Within r2SCAN+rVV10, the (10-10) face of merenskyite (palladium ditelluride) is found to have a surface energy σ of 0.61 J m⁻².